* hydroxylated monoclinic HfO2 (001) with a bridging OH density of 7.6 nm⁻², reaction O-H* + O-SiH(NMe2)2* → (O)2SiH(NMe2)* + HNMe2 (later ligand exchange; following O-H* + SiH(NMe2)3 → O-SiH(NMe2)2* + HNMe2; the grafted Si is bonded to one O of the surface), A_cell = 1.06 nm²: HSE06-D3(BJ)//r²SCAN+rVV10 (remark: r2SCAN+rVV10 missed its lab check on barriers; a higher saddle may lie on the way; a lower path may exist; the by-product is still bonded) reverse energy barrier from the product state before desorption 0.53 eV
* hydroxylated β-Ga2O3(010), with 5.8 terminal OH and 5.8 bridging OH per nm², reaction O-H* + Ga(NMe2)3 → O-Ga(NMe2)2* + HNMe2 (first ligand exchange), 1.37 nm² cell: HSE06-D3(BJ)//r²SCAN+rVV10 (remark: r2SCAN+rVV10 missed its lab check on barriers; a higher saddle may lie on the way; other bonds change too; the saddle covers only a later part of the step; the saddle covers only part of the step) energy barrier of the reverse surface reaction, from adsorbed products 0.18 eV